DFT results

Crystal  Case  Functional  Remark  Result
Cu(100) surface with a c(2×2) half layer of Cl in fourfold hollows  reaction MoO2Cl2 → MoO2Cl2 (which only trades Cl with the surface, and is left with no bond to it), 1.01 nm² cell, gas at 10 Pa  transition-state theory on r²SCAN+rVV10  this method missed its lab check on sticking probabilities; a higher saddle may lie on the way; a product has no bond to the surface, and might desorb; the saddle may be that of another motion  decadic logarithm of the reverse reaction rate constant, k in s⁻¹, at 250 °C 5.6
pristine NiAl(110)  reaction Ru(tmm)(CO)3 → C7H5O3Ru* + H* (by C-H scission; Ru(tmm)(CO)3 = tricarbonyl(trimethylenemethane)ruthenium), 0.92 nm² cell, gas at 10 Pa  transition-state theory on optB88-vdW//r²SCAN+rVV10  r2SCAN+rVV10 missed its lab check on sticking probabilities; a higher saddle may lie on the way; with estimated vibrations  decadic logarithm of the reverse reaction rate constant, k in s⁻¹, at 250 °C 7.5; decadic logarithm of the reaction probability per incident molecule at 250 °C -3.0
a-HfO₂ (6.7 OH/nm²)  reaction [C4H10O3P]H* + HfI4 → [C4H10O3P]HfI3* + HI at a full inhibitor layer of butylphosphonic acid (bound by BuPO3H2 + OH* → PC4H10O3* + H2O; 3.3 per nm²), 1.19 nm² cell, gas at 10 Pa  transition-state theory on ωB97M-V//r²SCAN+rVV10  not checked against measurements; from a constrained structure, not a true saddle; one patch of a glass that a learned potential made; the top may be a constrained point on the way into the layer; with estimated vibrations  decadic logarithm of the reverse reaction rate constant, k in s⁻¹, at 250 °C 3.3
bare TiN(100)  reaction C5H9O2* → C5H9O* + O* at a full inhibitor layer of pivalic acid (bound by tBuCOOH → C5H9O2* + ½ H2; 3.9 per nm²), 1.78 nm² cell  transition-state theory on optB88-vdW//r²SCAN+rVV10  r2SCAN+rVV10 missed its lab check on layers' densities and losses; the products may lie far above their lowest places; with estimated vibrations  decadic logarithm of the reverse reaction rate constant, k in s⁻¹, at 250 °C 11.8